Computed values

1. Au [Fm-3m], Zn on Au's site at the coherent twin boundary on (111), relative to its site in the bulk: RPBE on rescaled r2SCAN geometries (VASP) (remark: not checked against measurements) site energy ΔE in a hexagonal (ABA) stacking environment, 0.0 Å from the central plane of the planar defect -0.011 eV, segregation energy in a cubic-stacked layer 2.4 Å from the fault centre -0.005 eV